atomic C adlayer on Al-terminated θ-CuAl2(001), in-plane cell area 1.46 nm² by rev-vdW-DF2 (remark: not checked against measurements) => mean formation energy per adsorbate (0.7 per nm², against CH4(g) and H2(g)) 1.94 eV
reaction Ir(MeCp)(cod)* → Ir(cyclo[CCH2CH2CHCHCH2CH2CH])(MeCp)* + H* on Ir(111) precovered with 0.6 (MeCp) per nm², 1.61 nm² cell, cod: 1,5-cyclooctadiene by harmonic transition-state theory on optB88-vdW//rev-vdW-DF2 (remark: the same calculation in rev-vdW-DF2 missed its lab check on clean surfaces' barriers; any barrier to entering the layer is left out; may be too fast, as any rise to the separated fragments isn't counted) => log10 of the reaction probability per collision from the gas (300 °C, if the layer doesn't block it) -0.5
Cl on O's site in a stack of amorphous HfO2 and amorphous SiO2 between TiN(001) electrodes with 1.7 more O per nm², interface 1 (electrode/a-HfO2), 2.4 Å from the electrode's outer plane, site bound to 2 Hf + 1 Ti, 8.6×10¹³ /cm² by DFT-PBEsol (remark: one site in one model; includes a wider rearrangement of the stack; not checked against measurements) => formation energy at the electrode's Fermi level (against Cl2 molecules and O2 molecules) 4.28 eV
gaseous GeCl2(NMe2)⁺, singlet, cation of: dichloro(dimethylamido)germanium by ωB97X-D3(BJ) => Hirshfeld charge on the Ge atom 0.67 e, Hirshfeld charge on each Cl atom 0.06 e, Hirshfeld charge on the dimethylamido ligand 0.22 e
amorphous In-Ga-Zn-O (In:Ga:Zn = 10:1:1), In atom (with a share of the trapped electrons; neighbours O at 2.07, 2.17 and 2.32 Å; nearest metal Zn at 2.65 Å; 2.45 Å from the defect) at interstitial H (charge -1; as a hydroxyl; nearest metals In at 2.4 Å, In at 2.5 Å, In at 2.6 Å, In at 2.9 Å and In at 3.1 Å) by DFT-r2SCAN (remark: such values missed their lab check, which had only other elements; a learned potential made the glass; it may ionize in a larger cell; metals trap two of the electrons, and in HSE06 such forms are almost never as stable as charge +1) => quadrupole coupling C_Q of ¹¹⁵In 305 MHz, field-gradient asymmetry η 0.75
yttrium monosilicide (Cmcm), substitutional Si (Si_Y) in the off-centre configuration by RPBE + defect scattering theory (remark: not checked against measurements) => residual resistivity in the dilute limit (averaged over directions) 47.1 μΩ cm per at.%
intermediate complex on the reactant side of the transition state for the gas-phase insertion NbCl5 + SiF2 → Nb(SiClF2)Cl4, spin singlet by ωB97X-D3(BJ) => entropy at 298 K and 1 bar relative to the separated reactants -154.0 J/(mol K), Nb-F distance (additional bond between the two reactants) 2.21 Å, Nb-F Mayer bond order (additional bond between the two reactants) 0.28, total Hirshfeld charge on the first reactant's atoms 0.07 e
low quartz (silicon(IV) oxide), Cu_i defect, total spin moment of 1 μB in the 0 charge state and 0 μB in the -1 charge state, with a metastable structure in the 0 charge state by DFT-HSE06 (remark: one charge is never the lowest (negative U)) => mass-weighted displacement ΔQ between the charge states (0/-1) 4.08 amu^½ Å, largest displacement of an atom between the charge states (0/-1) 0.36 Å
bare Ru(0001) surface versus a methylated amorphous SiO2 surface used to model SiOCH, with 2.8 Si-CH3 and 1.4 OH per nm², initial uptake of tricarbonyl(trimethylenemethane)ruthenium after the inhibitor butylamine (100 Pa; a full layer wherever it stays), at 10 Pa precursor by transition-state theory on optB88-vdW//r²SCAN+rVV10 (no better than guessing on published processes) (remark: r2SCAN+rVV10 missed its lab check on sticking probabilities; first steps on ideal surfaces, not a film's selectivity; one patch of a glass that a learned potential made; the limits are for a further step that takes 1 s or no time; the slab may have a lower form; this approach missed its lab check on selectivity; uptake on Ru(0001) is rough; uptake on SiOCH may be too low) => lower limit of log10 of the uptake rate on Ru(0001) over that on SiOCH (250 °C) 3.4, lower limit of log10 of the uptake rate on Ru(0001) over that on SiOCH (350 °C) 2.8, upper limit of log10 of the uptake rate on Ru(0001) over that on SiOCH (250 °C) 5.1, upper limit of log10 of the uptake rate on Ru(0001) over that on SiOCH (350 °C) 6.3
reaction TiCl4(g) + 3 Al(CH3)3(g) → Al3Ti(s) + 5/2 C2H6(g) + 4 CH3Cl(g) by ωB97M-V with measured sublimation enthalpies and rev-vdW-DF2's formation energy of the solid (remark: this method missed its lab check) => reaction enthalpy at 298 K 2.38 eV
gaseous Si(CH2Ph)Cl3⁺, doublet, cation of: (benzyl)trichlorosilane by ωB97X-D3(BJ) => zero-point energy 3.401 eV
wurtzite ZnO with Li on 8.33% of the cation sites and Ga on 8.33% of the cation sites, stress-free, one quasi-random Zn40Li4Ga4O48 cell, single domain by DFT-r2SCAN (remark: not checked against measurements) => piezoelectric constant e33 1.23 C/m², piezoelectric constant e31 -0.64 C/m², piezoelectric constant e15 -0.47 C/m², piezoelectric constant e31,f of a clamped film -1.27 C/m²